Relaxed structures from a DFT study of interstitial O near the interface of amorphous HfO2 on amorphous InGa3Zn2O8

They can include metastable forms and reference structures, such as a clean host or a free molecule. Learned potentials proposed many of the starting structures, and made any amorphous part.

A periodic cell (Ga30Hf40In10O161Zn20), relaxed in HSE06:
261
Lattice="11 0 0 0 11 0 0 0 25.96" pbc="T T T"
O 6.193 8.434 0.02
Ga 0.844 4.862 0.134
O 0.586 1.37 0.426
Ga 1.746 9.387 0.553
O 4.469 5.761 0.741
O 4.279 10.998 0.667
O 10.267 5.885 0.887
O 0.341 8.201 0.924
O 3.369 8.47 0.894
Zn 4.764 1.895 1.001
In 9.748 2.459 1.112
O 7.718 9.968 1.252
O 1.79 5.543 1.622
Zn 7.3 0.847 1.674
O 7.152 5.852 1.694
Zn 7.035 7.979 1.762
In 9.769 9.781 1.835
O 1.064 10.406 1.975
O 6.208 2.634 2.137
Zn 5.671 4.587 2.057
Ga 4.474 9.78 2.087
Ga 1.393 1.306 2.161
O 3.142 2.04 2.19
Ga 0.482 6.793 2.247
O 0.585 3.046 2.41
In 3.437 6.769 2.445
O 8.934 7.766 2.383
O 9.329 0.857 2.47
O 8.899 3.757 2.548
Ga 8.85 5.65 2.553
Zn 2.584 3.862 2.693
O 5.185 8.083 2.849
O 5.772 0.057 2.963
O 1.708 7.853 3.133
O 4.197 4.916 3.364
O 10.567 5.81 3.518
O 3.349 10.169 3.497
Zn 7.533 2.901 3.601
Zn 4.041 1.02 3.708
Ga 1.514 9.659 3.729
Ga 0.127 4.089 3.89
O 10.262 9.634 3.972
O 1.153 0.762 4.101
O 8.178 6.04 4.329
In 10.066 0.785 4.5
In 8.998 7.969 4.513
Ga 6.72 10.654 4.461
O 1.862 4.314 4.561
Ga 5.4 7.873 4.708
O 7.047 8.887 4.69
O 8.01 0.947 4.949
O 3.461 6.91 4.879
O 10.225 2.968 5.034
O 6.594 3.561 5.098
Ga 3.439 5.062 5.157
O 3.663 1.975 5.277
Ga 7.194 5.188 5.571
O 1.587 9.291 5.58
O 5.878 6.439 5.717
O 5.839 0.244 5.966
In 1.889 1.255 6.026
Ga 2.741 8.026 6.13
Zn 5.051 2.907 6.171
O 4.55 8.692 6.343
O 9.705 7.904 6.459
O 10.784 0.323 6.564
Zn 10.994 9.32 6.689
Ga 7.421 1.097 6.758
Ga 10.429 3.402 6.8
O 4.056 4.535 6.83
Ga 4.723 10.377 7.107
O 1.032 2.642 7.32
O 10.528 5.147 7.286
O 7.931 5.185 7.285
O 3.01 0.003 7.381
Zn 5.645 7.239 7.414
O 6.305 2.319 7.575
O 9.073 2.332 7.574
Ga 9.113 6.608 7.621
O 2.039 7.415 7.708
O 8.283 10.765 7.786
Ga 9.886 0.656 8.19
O 7.392 7.645 8.227
Zn 0.919 5.885 8.276
O 5.763 10.389 8.603
In 7.676 3.603 8.683
O 0.41 9.787 8.661
Ga 4.201 4.669 8.767
Ga 7.438 9.411 8.848
O 4.539 6.656 8.891
Ga 2.192 10.335 8.896
Zn 1.77 2.656 9.021
Zn 5.461 1.542 9.187
O 3.762 2.877 9.151
O 10.195 6.886 9.213
Ga 2.845 7.386 9.444
O 6.003 4.635 9.561
O 2.367 5.457 9.596
O 3.447 9.174 9.578
O 1.942 0.775 9.964
O 9.896 0.987 10.021
Ga 10.722 8.677 10.008
O 7.169 2.057 10.1
O 8.947 9.315 10.114
In 6.319 6.638 10.188
O 8.866 4.154 10.444
O 6.425 8.832 10.475
O 1.337 7.816 10.602
Ga 9.555 5.86 10.683
Ga 4.861 9.884 10.662
O 4.815 0.703 10.769
O 1.128 3.146 10.765
Ga 8.309 0.943 11.012
Zn 0.471 0.432 11.12
In 3.3 1.993 11.204
O 8.144 6.853 11.162
Ga 1.847 4.804 11.405
Zn 7.257 3.48 11.571
O 3.536 4.01 11.703
O 10.974 5.318 11.699
Ga 7.956 8.81 11.666
O 0.088 9.587 11.85
O 5.091 6.657 11.871
In 10.293 3.148 12.047
O 7.705 10.688 12.203
O 4.529 9.364 12.374
O 8.377 2.102 12.503
Ga 4.736 5.042 12.535
Ga 1.14 8.024 12.489
O 10.991 1.28 12.804
O 2.114 6.306 12.821
O 2.812 0.936 12.917
O 6.248 4.123 12.987
Zn 5.707 8.053 13.171
O 1.274 3.704 13.345
O 10.608 7.395 13.417
O 7.612 8.245 13.353
Zn 10.404 10.412 13.468
Zn 3.457 10.213 13.611
O 9.714 4.197 13.826
Hf 0.268 5.51 13.886
O 2.12 8.607 14.043
Hf 7.438 0.796 14.089
Hf 1.557 1.915 14.101
O 4.319 5.228 14.384
Zn 8.939 7.461 14.511
O 5.751 2.025 14.711
Hf 3.201 6.916 14.697
O 8.95 10.678 14.729
O 4.953 7.92 14.955
Hf 5.772 4.016 15.055
O 0.565 10.806 15.06
O 8.485 2.119 15.349
O 6.147 10.606 15.257
O 1.682 5.681 15.377
O 3.028 2.412 15.481
O 3.323 10.561 15.516
O 7.362 5.041 15.628
O 10.103 5.926 15.633
O 0.381 2.213 15.746
Hf 9.172 4.065 15.829
Hf 9.957 0.837 16.12
Hf 4.612 0.977 16.09
O 7.999 7.902 16.136
Hf 1.598 9.444 16.146
Hf 6.199 8.841 16.401
O 2.767 7.688 16.573
O 0.028 8.092 16.718
O 5.432 3.937 17.044
Hf 1.837 2.982 17.133
O 10.968 4.104 17.09
Hf 0.697 6.178 17.104
O 5.532 7.146 17.541
O 10.127 10.36 17.5
O 5.95 1.177 17.595
O 8.464 4.232 17.747
Hf 9.162 8.469 17.739
Hf 6.887 5.573 17.834
O 9.542 1.799 17.904
O 3.517 1.867 17.857
O 4.969 9.663 17.899
O 7.513 9.674 17.89
O 2.152 10.081 17.887
O 2.193 4.8 18.008
Hf 3.752 8.009 18.403
O 1.088 1.778 18.537
O 8.29 6.82 18.665
Hf 5.284 2.803 18.797
Hf 10.074 3.634 18.939
O 10.765 5.742 18.948
O 1.7 7.431 18.901
Hf 6.397 10.901 19.179
Hf 10.049 0.366 19.267
Hf 2.674 0.508 19.279
O 6.143 4.686 19.461
O 10.15 8.447 19.581
O 3.86 6.39 19.656
O 6.92 2.048 19.784
Hf 1.783 5.567 19.927
O 4.623 0.909 19.959
O 3.267 9.357 20.048
O 8.343 10.739 20.143
O 0.802 10.764 20.122
O 0.753 3.851 20.338
O 8.901 4.528 20.332
O 9.898 2.034 20.448
O 4.189 3.411 20.427
Hf 1.117 8.738 20.388
Hf 9.457 6.559 20.5
O 6.058 9.705 20.865
O 2.37 1.55 21.132
Hf 7.555 3.277 21.244
Hf 4.717 5.294 21.195
O 0.467 6.797 21.235
O 7.824 7.591 21.229
Hf 0.572 2.23 21.537
O 2.66 5.569 21.749
Hf 7.93 9.557 21.795
Hf 4.346 9.02 21.885
O 10.662 9.574 21.865
Hf 4.208 1.984 21.996
O 6.603 4.894 22.015
O 5.199 7.143 22.052
O 2.318 8.414 22.088
O 9.759 8.593 22.42
O 6.215 2.141 22.496
O 9.111 5.782 22.54
O 4.255 10.95 22.538
O 8.686 2.799 22.868
O 4.222 3.941 22.901
Hf 7.17 6.666 22.955
O 0.506 3.431 23.119
Hf 1.642 6.783 23.065
O 0.374 0.927 23.265
O 6.961 8.738 23.424
O 8.644 10.702 23.426
Hf 9.69 4.314 23.778
Hf 10.684 10.125 23.827
O 3.162 1.707 24.011
O 4.153 8.925 24.041
O 0.579 8.275 24.159
Hf 7.097 2.242 24.394
O 0.265 5.799 24.437
O 3.08 6.323 24.402
O 5.755 5.966 24.489
Hf 3.928 10.871 24.572
O 6.088 0.326 24.709
Hf 1.267 2.14 24.691
Hf 4.123 4.473 24.773
O 8.37 6.856 24.772
O 8.013 4.035 24.921
O 1.878 10.434 25.013
Hf 7.473 9.91 25.089
O 5.418 3.017 25.406
Hf 10.19 7.363 25.357
Hf 4.574 7.455 25.364
O 10.649 3.51 25.502
O 2.306 3.812 25.464
O 9.58 9.434 25.472
Zn 7.248 5.557 25.783
O 8.216 1.41 25.889

A periodic cell (Ga30Hf40In10O161Zn20), relaxed in HSE06:
261
Lattice="11 0 0 0 11 0 0 0 25.96" pbc="T T T"
O 6.192 8.433 0.02
Ga 0.843 4.86 0.134
O 0.586 1.368 0.426
Ga 1.746 9.385 0.553
O 4.468 5.759 0.741
O 4.279 10.996 0.667
O 10.267 5.884 0.887
O 0.341 8.199 0.923
O 3.368 8.468 0.894
Zn 4.763 1.893 1.002
In 9.747 2.458 1.111
O 7.718 9.966 1.252
O 1.789 5.541 1.622
Zn 7.3 0.845 1.674
O 7.152 5.85 1.694
Zn 7.034 7.978 1.762
In 9.769 9.779 1.835
O 1.063 10.404 1.975
O 6.208 2.633 2.137
Zn 5.67 4.585 2.057
Ga 4.474 9.778 2.087
Ga 1.392 1.304 2.161
O 3.141 2.039 2.19
Ga 0.482 6.791 2.247
O 0.585 3.044 2.41
In 3.436 6.768 2.445
O 8.934 7.765 2.382
O 9.329 0.855 2.47
O 8.898 3.756 2.548
Ga 8.849 5.648 2.553
Zn 2.583 3.86 2.693
O 5.185 8.082 2.849
O 5.772 0.055 2.963
O 1.707 7.851 3.132
O 4.196 4.914 3.364
O 10.566 5.809 3.518
O 3.348 10.168 3.497
Zn 7.533 2.899 3.601
Zn 4.04 1.018 3.707
Ga 1.514 9.657 3.729
Ga 0.126 4.087 3.89
O 10.261 9.633 3.972
O 1.152 0.76 4.1
O 8.177 6.039 4.328
In 10.065 0.783 4.5
In 8.998 7.968 4.513
Ga 6.719 10.652 4.461
O 1.861 4.312 4.562
Ga 5.399 7.872 4.708
O 7.046 8.885 4.69
O 8.009 0.945 4.949
O 3.461 6.908 4.879
O 10.224 2.966 5.033
O 6.594 3.559 5.097
Ga 3.438 5.06 5.156
O 3.663 1.974 5.276
Ga 7.193 5.186 5.571
O 1.587 9.289 5.58
O 5.878 6.438 5.717
O 5.838 0.242 5.966
In 1.889 1.254 6.025
Ga 2.74 8.024 6.13
Zn 5.051 2.905 6.171
O 4.549 8.69 6.343
O 9.705 7.902 6.459
O 10.784 0.322 6.564
Zn 10.993 9.319 6.687
Ga 7.42 1.095 6.758
Ga 10.428 3.4 6.8
O 4.056 4.533 6.83
Ga 4.723 10.375 7.107
O 1.031 2.64 7.319
O 10.527 5.145 7.286
O 7.93 5.183 7.285
O 3.01 0.002 7.381
Zn 5.644 7.238 7.414
O 6.304 2.318 7.575
O 9.072 2.33 7.574
Ga 9.112 6.606 7.621
O 2.038 7.413 7.708
O 8.282 10.763 7.786
Ga 9.886 0.654 8.19
O 7.391 7.643 8.227
Zn 0.918 5.883 8.275
O 5.762 10.387 8.603
In 7.676 3.602 8.683
O 0.408 9.785 8.66
Ga 4.2 4.668 8.767
Ga 7.437 9.409 8.848
O 4.538 6.655 8.89
Ga 2.191 10.334 8.895
Zn 1.769 2.655 9.021
Zn 5.46 1.541 9.187
O 3.762 2.875 9.15
O 10.194 6.884 9.212
Ga 2.844 7.384 9.444
O 6.002 4.633 9.56
O 2.367 5.455 9.596
O 3.446 9.172 9.577
O 1.941 0.774 9.963
O 9.895 0.986 10.021
Ga 10.721 8.675 10.007
O 7.168 2.056 10.1
O 8.946 9.313 10.114
In 6.318 6.636 10.188
O 8.865 4.153 10.444
O 6.424 8.83 10.475
O 1.336 7.814 10.602
Ga 9.554 5.858 10.683
Ga 4.861 9.883 10.66
O 4.814 0.702 10.768
O 1.128 3.144 10.765
Ga 8.308 0.941 11.012
Zn 0.471 0.431 11.119
In 3.299 1.992 11.203
O 8.143 6.851 11.162
Ga 1.847 4.802 11.405
Zn 7.256 3.479 11.57
O 3.536 4.009 11.703
O 10.973 5.316 11.698
Ga 7.956 8.808 11.666
O 0.088 9.586 11.85
O 5.09 6.656 11.87
In 10.292 3.146 12.046
O 7.705 10.686 12.203
O 4.528 9.363 12.373
O 8.376 2.101 12.502
Ga 4.736 5.04 12.535
Ga 1.14 8.023 12.489
O 10.99 1.279 12.803
O 2.113 6.304 12.82
O 2.811 0.935 12.916
O 6.249 4.124 12.987
Zn 5.706 8.053 13.17
O 1.274 3.703 13.344
O 10.607 7.394 13.417
O 7.611 8.243 13.353
Zn 10.403 10.411 13.467
Zn 3.456 10.212 13.609
O 9.714 4.195 13.826
Hf 0.267 5.509 13.885
O 2.12 8.606 14.042
Hf 7.438 0.795 14.089
Hf 1.556 1.914 14.1
O 4.319 5.226 14.384
Zn 8.939 7.46 14.511
O 5.751 2.024 14.71
Hf 3.201 6.914 14.696
O 8.95 10.677 14.729
O 4.952 7.919 14.954
Hf 5.773 4.015 15.054
O 0.565 10.805 15.06
O 8.484 2.118 15.349
O 6.148 10.605 15.257
O 1.682 5.679 15.377
O 3.027 2.41 15.481
O 3.324 10.56 15.514
O 7.362 5.04 15.628
O 10.103 5.925 15.633
O 0.38 2.213 15.745
Hf 9.173 4.064 15.829
Hf 9.957 0.836 16.12
Hf 4.612 0.976 16.089
O 7.998 7.9 16.136
Hf 1.598 9.442 16.145
Hf 6.199 8.84 16.4
O 2.766 7.686 16.572
O 0.028 8.091 16.718
O 5.432 3.936 17.043
Hf 1.837 2.982 17.132
O 10.968 4.104 17.09
Hf 0.697 6.178 17.104
O 5.532 7.144 17.541
O 10.126 10.358 17.5
O 5.949 1.176 17.594
O 8.464 4.231 17.747
Hf 9.161 8.468 17.738
Hf 6.887 5.571 17.834
O 9.542 1.798 17.904
O 3.517 1.866 17.855
O 4.969 9.661 17.899
O 7.512 9.672 17.889
O 2.154 10.08 17.885
O 2.193 4.799 18.007
Hf 3.751 8.007 18.403
O 1.088 1.777 18.535
O 8.289 6.819 18.666
Hf 5.283 2.801 18.796
Hf 10.074 3.633 18.939
O 10.765 5.741 18.948
O 1.7 7.43 18.901
Hf 6.396 10.899 19.179
Hf 10.047 0.364 19.267
Hf 2.673 0.507 19.277
O 6.143 4.684 19.461
O 10.15 8.445 19.58
O 3.859 6.389 19.656
O 6.919 2.047 19.784
Hf 1.782 5.566 19.927
O 4.622 0.908 19.958
O 3.266 9.355 20.048
O 8.342 10.737 20.143
O 0.802 10.763 20.119
O 0.753 3.849 20.337
O 8.901 4.527 20.333
O 9.898 2.033 20.448
O 4.189 3.41 20.427
Hf 1.117 8.737 20.389
Hf 9.457 6.559 20.5
O 6.056 9.703 20.864
O 2.369 1.549 21.132
Hf 7.554 3.276 21.243
Hf 4.716 5.293 21.196
O 0.467 6.795 21.235
O 7.823 7.589 21.229
Hf 0.572 2.229 21.538
O 2.659 5.568 21.749
Hf 7.928 9.555 21.796
Hf 4.345 9.018 21.885
O 10.664 9.574 21.863
Hf 4.207 1.983 21.996
O 6.602 4.893 22.015
O 5.199 7.142 22.052
O 2.317 8.412 22.088
O 9.759 8.593 22.415
O 6.214 2.139 22.495
O 9.111 5.781 22.54
O 4.254 10.948 22.537
O 8.685 2.798 22.868
O 4.221 3.94 22.9
Hf 7.169 6.664 22.955
O 0.505 3.43 23.119
Hf 1.641 6.781 23.065
O 0.374 0.926 23.265
O 6.96 8.736 23.424
O 8.643 10.701 23.425
Hf 9.689 4.313 23.778
Hf 10.682 10.124 23.826
O 3.161 1.705 24.01
O 4.153 8.924 24.041
O 0.577 8.273 24.158
Hf 7.096 2.24 24.394
O 0.265 5.798 24.437
O 3.079 6.321 24.402
O 5.755 5.964 24.489
Hf 3.928 10.87 24.572
O 6.087 0.325 24.708
Hf 1.266 2.138 24.691
Hf 4.123 4.472 24.773
O 8.37 6.854 24.772
O 8.013 4.033 24.922
O 1.877 10.431 25.012
Hf 7.472 9.909 25.09
O 5.418 3.015 25.406
Hf 10.189 7.362 25.357
Hf 4.574 7.453 25.364
O 10.648 3.508 25.502
O 2.306 3.811 25.463
O 9.579 9.433 25.471
Zn 7.248 5.555 25.783
O 8.215 1.408 25.888

A periodic cell (Ga30Hf40In10O161Zn20, charge -1, net moment 1 μB), relaxed in HSE06:
261
Lattice="11 0 0 0 11 0 0 0 25.96" pbc="T T T"
Ga 0.862 4.92 0.133
O 0.575 1.35 0.396
Ga 1.778 9.328 0.522
O 4.501 5.74 0.731
O 0.553 7.976 0.665
O 4.338 10.993 0.68
O 10.219 5.889 0.913
O 3.467 8.46 0.891
Zn 4.76 1.907 0.972
In 9.668 2.447 1.031
O 7.637 9.908 1.344
Zn 7.233 0.81 1.71
O 1.794 5.508 1.655
O 7.165 5.828 1.708
Zn 7.077 7.927 1.761
In 9.745 9.866 1.848
O 1.022 10.343 1.935
Ga 1.367 1.284 2.119
O 6.196 2.632 2.143
Zn 5.665 4.591 2.122
Ga 4.481 9.771 2.095
O 3.128 2.017 2.166
Ga 0.446 6.795 2.184
O 9.043 7.797 2.349
O 0.578 3.01 2.412
In 3.419 6.771 2.41
O 9.29 0.897 2.485
O 8.914 3.727 2.541
Ga 8.902 5.617 2.488
Zn 2.56 3.837 2.678
O 5.201 8.065 2.85
O 5.753 0.058 3.015
O 1.667 7.86 3.083
O 4.17 4.913 3.365
O 10.586 5.8 3.522
O 3.329 10.157 3.482
Zn 7.549 2.885 3.59
Zn 4.025 1.016 3.683
Ga 1.493 9.652 3.709
Ga 0.123 4.074 3.866
O 10.255 9.668 3.993
O 1.153 0.742 4.076
O 8.18 6.051 4.279
In 10.067 0.813 4.497
In 9.034 7.956 4.477
Ga 6.733 10.64 4.483
O 1.855 4.26 4.582
Ga 5.419 7.866 4.694
O 7.069 8.874 4.697
O 3.439 6.906 4.869
O 8.013 0.946 4.968
O 10.22 2.971 5.038
O 6.604 3.571 5.078
Ga 3.411 5.06 5.146
O 3.684 1.951 5.277
Ga 7.215 5.2 5.536
O 1.583 9.288 5.567
O 5.88 6.432 5.707
O 5.859 0.228 5.994
In 1.894 1.258 6.002
Zn 5.063 2.919 6.149
Ga 2.742 8.03 6.117
O 4.554 8.688 6.335
O 9.714 7.901 6.443
O 10.791 0.336 6.565
Zn 10.986 9.335 6.663
Ga 7.427 1.098 6.769
Ga 10.443 3.404 6.798
O 4.053 4.537 6.821
Ga 4.722 10.37 7.113
O 1.045 2.641 7.313
O 10.535 5.146 7.298
O 7.94 5.193 7.261
O 3.009 0.001 7.374
Zn 5.655 7.239 7.401
O 6.312 2.333 7.57
O 9.087 2.339 7.585
Ga 9.121 6.613 7.609
O 2.044 7.429 7.706
O 8.29 10.774 7.806
Ga 9.901 0.66 8.198
O 7.396 7.65 8.227
Zn 0.924 5.902 8.272
O 5.76 10.386 8.615
In 7.687 3.617 8.675
O 0.403 9.8 8.656
Ga 4.209 4.681 8.75
O 4.545 6.67 8.884
Ga 7.442 9.415 8.854
Ga 2.188 10.344 8.889
Zn 1.779 2.663 9.014
Zn 5.466 1.564 9.184
O 3.769 2.892 9.151
O 10.198 6.898 9.207
Ga 2.851 7.399 9.438
O 6.011 4.65 9.54
O 2.374 5.472 9.591
O 3.446 9.187 9.578
O 1.947 0.785 9.96
O 9.905 0.996 10.03
Ga 10.726 8.688 10.007
O 7.176 2.071 10.101
O 8.953 9.32 10.121
In 6.325 6.648 10.184
O 8.868 4.167 10.44
O 6.434 8.84 10.48
O 1.34 7.829 10.598
Ga 9.561 5.87 10.678
Ga 4.87 9.9 10.651
O 4.817 0.72 10.762
O 1.144 3.157 10.763
Ga 8.314 0.956 11.017
Zn 0.484 0.447 11.129
In 3.303 2.012 11.203
O 8.15 6.859 11.162
Ga 1.856 4.824 11.397
Zn 7.27 3.493 11.58
O 3.541 4.03 11.701
O 10.984 5.326 11.689
Ga 7.963 8.819 11.673
O 5.106 6.671 11.871
O 0.098 9.604 11.851
In 10.31 3.154 12.053
O 7.714 10.7 12.211
O 4.541 9.382 12.367
O 8.391 2.115 12.505
Ga 4.739 5.06 12.539
Ga 1.148 8.041 12.489
O 0.013 1.294 12.815
O 2.119 6.321 12.815
O 2.828 0.956 12.916
O 6.233 4.114 12.987
Zn 5.711 8.07 13.181
O 1.28 3.713 13.354
O 10.61 7.411 13.403
O 7.619 8.251 13.356
Zn 10.412 10.428 13.475
Zn 3.478 10.23 13.612
O 9.718 4.218 13.812
Hf 0.273 5.528 13.877
O 2.131 8.622 14.04
Hf 7.449 0.808 14.108
Hf 1.587 1.932 14.119
O 4.316 5.254 14.382
Zn 8.944 7.478 14.527
O 5.769 2.035 14.735
Hf 3.201 6.942 14.712
O 8.961 10.692 14.743
O 4.946 7.947 14.961
Hf 5.75 4.026 15.068
O 0.566 10.81 15.06
O 6.159 10.62 15.269
O 8.511 2.137 15.351
O 1.681 5.699 15.369
O 3.065 2.451 15.488
O 3.328 10.589 15.505
O 7.344 5.059 15.601
O 10.098 5.958 15.615
O 0.433 2.197 15.775
Hf 9.156 4.101 15.817
Hf 9.974 0.855 16.136
Hf 4.628 0.986 16.122
O 7.992 7.919 16.145
Hf 1.606 9.47 16.159
Hf 6.192 8.857 16.434
O 2.744 7.699 16.597
O 0.027 8.12 16.709
Hf 1.861 3.015 17.15
O 5.432 3.961 17.054
O 10.977 4.128 17.057
Hf 0.698 6.211 17.093
O 10.13 10.388 17.521
O 5.961 1.202 17.619
O 5.52 7.175 17.553
O 8.468 4.263 17.72
Hf 9.158 8.498 17.75
Hf 6.874 5.604 17.836
O 9.55 1.821 17.916
O 3.525 1.89 17.874
O 4.961 9.7 17.906
O 7.506 9.691 17.909
O 2.184 10.14 17.869
O 2.195 4.853 18.01
Hf 3.715 8.074 18.45
O 1.089 1.836 18.557
O 8.267 6.841 18.668
Hf 5.294 2.83 18.823
Hf 10.096 3.638 18.916
O 10.778 5.768 18.918
O 1.686 7.524 18.98
Hf 6.416 10.93 19.228
Hf 10.066 0.398 19.299
Hf 2.68 0.529 19.313
O 6.133 4.737 19.466
O 10.154 8.438 19.547
O 3.861 6.442 19.675
O 6.929 2.088 19.806
Hf 1.798 5.638 19.935
O 4.63 0.944 19.984
O 3.282 9.418 20.076
O 0.816 10.785 20.119
O 8.353 10.786 20.138
O 0.747 3.918 20.338
O 8.882 4.513 20.259
O 4.207 3.45 20.44
O 9.91 2.069 20.475
Hf 9.476 6.506 20.459
Hf 0.993 8.786 20.512
O 6.132 9.742 20.899
O 2.359 1.613 21.143
Hf 4.754 5.345 21.222
Hf 7.578 3.313 21.279
O 0.437 6.822 21.266
O 8.025 7.681 21.292
Hf 0.571 2.326 21.573
O 2.668 5.614 21.755
Hf 8.113 9.613 21.831
Hf 4.388 9.051 21.878
O 10.279 9.607 21.862
Hf 4.208 2.013 22.008
O 6.671 4.962 22.024
O 5.272 7.179 22.039
O 2.309 8.453 22.127
O 9.189 5.742 22.435
O 6.219 2.15 22.49
O 4.238 10.969 22.533
O 8.658 2.888 22.931
O 4.247 3.981 22.889
Hf 7.334 6.706 22.999
Hf 1.649 6.8 23.088
O 0.479 3.487 23.165
O 0.404 0.944 23.264
O 6.806 8.839 23.367
O 8.577 10.901 23.475
Hf 10.566 10.18 23.728
O 8.728 8.394 23.792
Hf 9.61 4.403 23.942
O 0.374 8.284 23.944
O 3.173 1.731 24.021
O 4.245 8.923 24.037
Hf 7.143 2.072 24.37
O 3.133 6.356 24.396
O 0.3 5.85 24.484
O 5.825 5.915 24.485
Hf 3.944 10.869 24.573
O 6.084 0.26 24.702
Hf 1.27 2.184 24.692
Hf 4.154 4.462 24.777
O 8.537 6.117 24.752
O 1.978 10.366 25.011
O 8.11 3.658 25.247
Hf 7.576 9.931 25.16
Hf 4.674 7.438 25.34
Hf 10.085 7.431 25.253
O 5.438 2.975 25.367
O 10.706 3.528 25.54
O 2.332 3.843 25.466
O 9.723 9.594 25.668
Zn 7.167 5.239 25.84
O 8.194 1.126 25.907
O 6.401 8.289 25.884
